Simulation summary

Q: What does r2SCAN give for rhombohedral Ca3YNi8 (R3m)?
A: The volume is 15.0 Å³/atom.